Calculated properties

At the ωB97M-V//PBE0-D3(BJ) level, the gas-phase reaction Al(CH3CH(CH2)CH3)2(EtCp) → AlH(CH3CH(CH2)CH3)(EtCp) + CH3C(CH2)CH3 (remark: this method missed its lab check on main-group barriers) shows an activation enthalpy of an individual reaction step at 298 K of 141.9 kJ/mol.

At the HSE06 hybrid DFT level, Ir_In in rhombohedral GaInZnO₄ (R3m, rhombohedral) shows a FWHM at 300 K of the luminescence from hole capture by a centre of charge 0 of 0.54 eV.

At the r²SCAN+rVV10 level, the reaction [C4H11O3P]* + Ru(tmm)(CO)3 → [C4H11O3P]Ru(tmm)(CO)2* + CO (Ru(tmm)(CO)3 = tricarbonyl(trimethylenemethane)ruthenium) at a full inhibitor layer of butylphosphonic acid (bound by BuPO3H2 + OH* → PC4H10O3* + H2O; 4.5 per nm²) on monoclinic ZrO₂(1̄11), hydroxylated (4.5 bridging OH per nm²) (1.33 nm² cell) (remark: not checked against measurements; the reference layer relaxed to a lower form; the separated products may be too high) shows an E(separated products) − E(separated reactants) of 1.93 eV.

At the ωB97M-V/SMD//B3LYP-D4 level, the second transition state in the aqueous cleavage of the Si-O bond of SiF2-O in the ring SiF2O(SiH2O)2 (a cluster model of strained SiO2) by HF (3 further explicit waters, etchant at 1 mol/L, associative path; at this point: Si-O breaks and H transfer) shows a Wiberg bond index of the Si–O bond to the leaving group of 0.25, a net atomic charge of the silicon centre from intrinsic atomic orbitals of 2.07 e and a leaving-oxygen IAO charge of -0.88 e.

According to r²SCAN+rVV10, polar orthorhombic (Pca21) Hf0.5Zr0.5O2 with Ca on 6.25% of the cation sites and compensating vacancies on 3.12% of the O sites ((001) film at -2% biaxial strain, one quasi-random Hf15Zr15Ca2O62 cell) has a crystal volume per cation-sublattice site of 32.95 Å3, an avg. polar displacement of anions vs. ideal fluorite lattice sites of 0.274 Å and a mean of the two in-plane normal stresses (positive in tension) of -9.2 GPa.

At the HSE06 (partly with r²SCAN force constants) + T-matrix and Boltzmann transport level, Fe_Hf in monoclinic HfO₂ (charge -1, 5 unpaired electrons, no free-carrier scattering, 1e20 defects/cm³) (remark: the same calculation in r2SCAN missed its lab check on dopants that give free carriers; the defect's scattering is probably a little low; leaves out scattering by the defect's spin or reorientation; the host's anharmonic force constants fit less well than usual) shows an average phonon-defect scattering rate at 1.5 THz due to force-constant changes only of 8.0 ns⁻¹, an average phonon-defect scattering rate at 2 THz due to force-constant changes only of 79 ns⁻¹, an average phonon-defect scattering rate at 3 THz due to force-constant changes only of 66 ns⁻¹, an average phonon-defect scattering rate at 4 THz due to force-constant changes only of 46 ns⁻¹, an average phonon-defect scattering rate at 6 THz due to force-constant changes only of 55 ns⁻¹ and an average phonon-defect scattering rate at 8 THz due to force-constant changes only of 59 ns⁻¹.

According to harmonic transition-state theory on RPBE//rev-vdW-DF2, W(CH)* → W* + CH* on the W(110) surface has a log10 of the forward rate constant in s⁻¹ at 200 °C of 11.2, a log10 of the forward rate constant in s⁻¹ at 300 °C of 11.4, a log10 of the forward rate constant in s⁻¹ at 400 °C of 11.6 and a 300 °C reverse rate constant per site at unit coverages, log10(k/s⁻¹) of 7.8.

According to ωB97M-V//ωB97X-D3(BJ), the gas-phase dissociation Mo(EtCp)2H2⁺ → Mo(EtCp)H2⁺ (rearranged) + EtCp (remark: not checked against measurements) has a ΔE_diss(0 K) of 5.34 eV.

At the r²SCAN on r²SCAN+rVV10 geometries level, one Ar atom in x = 1.75 composition of a-SiOₓ modeled by Si₄₀O₇₀ (remark: not checked against measurements; the glass is a bond-switching model) shows a median permeation activation energy E_P (5 cells, maximum along the most favorable pathway through the glass, measured from the free gas) of 1.39 eV and a median diffusion barrier over 5 cells (highest point on the lowest-barrier path through the glass, relative to the lowest-energy site) of 1.48 eV.

According to HSE06 hybrid DFT, famatinite-type Cu₃SbSe₄ (r2SCAN structure) (remark: its Fermi surface is small, so slight doping could change this greatly) has a Sharvin conductance per unit area through the (001) plane of 0.0150 ×10¹⁵ S/m², a Sharvin conductance per unit area through the (100) plane of 0.0168 ×10¹⁵ S/m², a Sharvin conductance per unit area through the (110) plane of 0.0171 ×10¹⁵ S/m², a Sharvin conductance per unit area through the (101) plane of 0.0167 ×10¹⁵ S/m² and a Sharvin conductance per unit area through the (111) plane of 0.0168 ×10¹⁵ S/m².

According to r²SCAN+rVV10 on rescaled rev-vdW-DF2 geometries, a substitutional I atom in the top layer of Ru(0001) (I relaxes off the site) (remark: the same calculation in rev-vdW-DF2 missed its lab check on pure metals) has an E_f(I_Ru) vs. HI(g) − 0.5 H₂(g) and solid Ru of -1.14 eV and an E_segr from a like site at 4.2 Å depth to this site (negative if exothermic) of -5.03 eV.

According to scalar-relativistic r²SCAN, the Rb–Bi pair (neutral atoms, isolated) (lowest electronic state found, positive if the Bi end is positive) has a dipole moment at a separation of 0.35 Å of -3.72 D, a dipole moment at a separation of 0.4 Å of -1.79 D, a dipole moment at a separation of 0.45 Å of -0.09 D, a dipole moment at a separation of 0.5 Å of -1.00 D, a dipole moment at a separation of 0.6 Å of -3.01 D and a dipole moment at a separation of 0.7 Å of -4.86 D.

At the r2SCAN meta-GGA level, an O vacancy holding one H in amorphous In-Ga-Zn oxide (In:Ga:Zn = 3:2:1) (charge +1, with H bonded to Ga at 1.69 Å, In at 1.91 Å, and 2.51 Å from the nearest O) (remark: a learned potential made the glass; this method's wavenumbers just missed their lab check) shows a frequency of the highest harmonic H mode of 1614 1/cm and a QTAIM charge of H of -0.47 e.

At the DFT (PBEsol) level, La-doped wurtzite GaN with La on 8.33% of cation sites ((0001) film at +3% biaxial strain, one quasi-random Ga44La4N48 cell, single domain) (remark: not checked against measurements) shows an elastic stiffness C11 of 247 GPa, an elastic stiffness C12 of 86 GPa, an elastic stiffness C13 of 86 GPa, an elastic stiffness C33 of 279 GPa and an elastic stiffness C44 of 81 GPa.

At the PBE0-D3(BJ)//ωB97X-D3(BJ) level, gas-phase C₂H₃Cl fragmenting into CH₂CCl and atomic hydrogen (parent molecule: chloroethylene) (remark: not checked against measurements) shows a BDE(0 K) of 4.45 eV.

According to r2SCAN meta-GGA, polar Pca2₁ ZrO₂ containing Y on 6.25% of cation sites together with compensating O-site vacancies on 1.56% of O sites ((111) film at 0% biaxial strain, one quasi-random Zr30Y2O63 cell, uniform polarization reversal through the tetragonal structure) (remark: not checked against measurements) has a ferroelectric switching energy barrier of 31.9 meV per formula unit, an end-point energy difference of the switching path (final minus initial) at fixed dopant arrangement of 14.0 meV per formula unit and a P_s = ΔP/2 along the c axis of 46.2 μC cm⁻².

According to transition-state theory on r²SCAN+rVV10, isolated Mo_ad on Cu(100) (biaxial tension, ε = 3%) (remark: not checked against measurements; the prefactor is assumed, and may be tenfold off) has a k_ex per path, adatom ↔ surface atom (T = 25 °C) of 130 s⁻¹, a k_ex per path, adatom ↔ surface atom (T = 100 °C) of 15000 s⁻¹, a k_ex per path, adatom ↔ surface atom (T = 250 °C) of 3.6e+06 s⁻¹ and a k_ex per path, adatom ↔ surface atom (T = 400 °C) of 7.3e+07 s⁻¹.

At the PW6B95-D3(BJ)//ωB97X-D3(BJ) level, the gas-phase reaction between WOF₄ and H₂O yielding the addition product W(OH)₂F₄ (remark: not checked against measurements) shows a ΔH_rxn at 298 K of -21.5 kJ/mol.

At the r2SCAN meta-GGA level, an O atom (bonded to 3 In and 1 Zn; 3.80 Å from the defect) at interstitial H (charge +1; as a hydroxyl; nearest metals Zn at 2.2 Å, Ga at 2.4 Å, Zn at 2.4 Å, In at 2.6 Å and In at 2.8 Å) in amorphous In-Ga-Zn oxide (In:Ga:Zn = 2:1:1) (remark: not checked against measurements; a learned potential made the glass; without the cell's charged background, about 0.2 eV higher per unit of positive charge; with the core hole its sign may differ) shows a ΔE_B(O 1s, initial state) with respect to the pristine-film O average of 0.27 eV and an initial-state O 1s core-level binding energy shift relative to the same atom in the defect-free structure of 0.03 eV.

At the HISS level, F on O's site in amorphous In-Ga oxide (In:Ga = 3:1) (at an O site originally bonded to Ga at 1.84 Å, Ga at 1.98 Å, In at 2.24 Å, In at 2.43 Å) (remark: a learned potential made the glass; not checked against measurements; one site in one model) shows a transition level (+1/−1) below E_c of -1.10 eV.

According to ωB97M-V without VV10//ωB97X-D3(BJ), gaseous MoOBr (name: bromooxomolybdenum) (remark: not checked against measurements) has an isotropic static electronic polarizability of 10.4 Å3.

According to transition-state theory on rev-vdW-DF2//r²SCAN+rVV10 (no better than guessing on published processes), the initial uptake of HfCl4 after the inhibitor butanethiol (100 Pa; a full layer wherever it stays) on clean (001) surface of C54-phase TiSi₂ compared with an amorphous SiO₂ surface bearing 4.1 OH/nm² (precursor at 10 Pa) (remark: this method missed its lab check on sticking probabilities; first steps on ideal surfaces, not a film's selectivity; one patch of a glass that a learned potential made; the limits are for a further step that takes 1 s or no time; the slab has a lower form; this approach missed its lab check on selectivity; uptake on TiSi2(001) is rough) has a lower-bound estimate of the decadic logarithm of the uptake-rate ratio of TiSi₂(001) to SiO₂ at 150 °C of -34.6, a lower-bound estimate of the decadic logarithm of the uptake-rate ratio of TiSi₂(001) to SiO₂ at 250 °C of -31.0, a lower-bound estimate of the decadic logarithm of the uptake-rate ratio of TiSi₂(001) to SiO₂ at 350 °C of -28.2, a log10(r_TiSi₂(001)/r_SiO₂) upper bound (150 °C) of -31.0, a log10(r_TiSi₂(001)/r_SiO₂) upper bound (250 °C) of -25.6 and a log10(r_TiSi₂(001)/r_SiO₂) upper bound (350 °C) of -21.5.

At the r²SCAN+rVV10 level, Hf(OMe)4 adsorbed on Si0.5Ge0.5(100)-(2×1), with one H on each dimer atom (coverage 0.82 per nm², intact) (remark: one random arrangement of the alloy; at best metastable, as a reacted form is lower in r2SCAN+rVV10) shows a distortion energy of the surface on adsorption of 0.02 eV, an adsorbate preparation energy of 0.12 eV, an adsorbate-slab interaction energy, excluding deformation energies of -0.68 eV and a nonlocal dispersion component of E_ads of -0.45 eV.

According to PBEsol ΔSCF on r²SCAN+rVV10 geometries, a surface O atom (bonded to Si, and to Sn of the adsorbate; 0.4 Å below the adsorbate-free surface's top heavy atom) beside the adsorbed product of the step O-Sn(NMe2)3* + H → O-Sn(NMe2)2* + HNMe2 (earlier: Sn(NMe2)4 binds at O-H and loses NMe2 as HNMe2) on α-cristobalite SiO2(101) with 4.9 single silanols per nm² (coverage 0.61 per nm²) (remark: its lab check passed, but had no case like this; the product may have lower forms) has an E_B(O 1s) (adsorbate-free surface E_vac = 0, calibrated to one experimental line) of 536.40 eV and an O 1s chemical shift referenced to the substrate's own O 1s line of -1.55 eV.

At the r²SCAN+rVV10 level, C₂H₄ on the fully Si–H terminated Si(110) surface (coverage 0.80 per nm², intact) (remark: not checked against measurements; at best metastable, as a reacted form is lower in r2SCAN+rVV10) shows a ΔE_ads (negative means binding) of -0.16 eV.

According to r²SCAN+rVV10, SiH2(NMe2)2 adsorbed on β-Si3N4(0001) with 6.0 NH2 and 6.0 NH per nm² (coverage 0.67 per nm², intact) has a net atoms-in-molecules (Bader) charge on the adsorbate of -0.02 e and an adsorbate-induced shift of the vacuum level of 0.34 eV.

At the HSE06 hybrid DFT level, interstitial Ta in cubic Y2O3 (Ia-3) (remark: a lower state may be missing; spin-orbit coupling matters here, and is left out; less sure for a partly filled d or f shell; an unsure finite-size correction; a charge may not be stable; the host's gap may be too narrow; this method missed its lab check) shows a transition level (+5/+4) above E_v of 2.88 eV and a transition level (+5/+4) below E_c of 2.77 eV.

At the r2SCAN meta-GGA level, Nb-doped β-Ga₂O₃ (C2/m, 8.33% of Ga sites substituted, 3.2×10²¹ cm⁻³) (periodic array of neutral dopants, site beside 6 O, at the undoped r2SCAN lattice, site symmetry m) (remark: not checked against measurements) shows a mean normal strain (ε_xx + ε_yy + ε_zz)/3 on freeing the cell of 0.976 %, a lattice strain along a if the cell were freed of 0.800 %, a lattice strain along b if the cell were freed of 1.395 %, a lattice strain normal to a and b if the cell were freed of 0.732 %, a doping-induced linear strain coefficient β (ε = βN) of 3.08 Å3 and a calculated ΔE_g from dopant-induced strain only of -0.230 eV.

At the r²SCAN+rVV10 level, monoclinic (P21/c) ZrO2 with Ag on 6.25% of the cation sites and compensating vacancies on 4.69% of the O sites (stress-free, one quasi-random Zr30Ag2O61 cell) (remark: not checked against measurements) shows an average high-frequency dielectric constant ε_∞ of 4.86.

At the rev-vdW-DF2//r²SCAN+rVV10 level, H2 adsorbed on a full inhibitor layer of acetylacetone (enol) (bound by Hacac + OH* → C5H7O2* + H2O; 2.8 per nm²) on Cu2O(100) with 5.6 bridging OH per nm² (a model of copper's native oxide) (1.43 nm² cell) (remark: r2SCAN+rVV10 missed its lab check on layers' densities and losses) shows an E_ads of the molecule (negative = bound) of -0.04 eV.

At the r²SCAN+rVV10 level, the etch step *Al + *NH2 + HF(g) + HF(g) → *Al-F + HF(g) + NH3(g) (HF turning NH2 into NH3, with a second HF as the proton's relay) on AlN(0001), with NH2 on three in four of the top Al atoms and NH3 on the rest (1.00 nm² cell) (remark: not checked against measurements; the polar slab has an unscreened field) shows a pre-reaction coadsorption energy of the two molecules (negative values indicate binding) of -0.61 eV, a net energy change from isolated reactants to isolated products of -1.71 eV and an E(adsorbed products) − E(separated reactants) of -0.71 eV.

According to r²SCAN-D4/SMD//B3LYP-D4 with no outer waters, the aqueous equilibrium [MoO4]²⁻ + C6H6O ⇌ [MoO3(C6H5O)(OH)]²⁻ (ligand, in any protonation state: phenolate) (remark: not checked against measurements, and ωB97M-V/SMD's mean absolute error on binding constants is 8.1 log units) has a log_10 K (25 °C) of -9.6.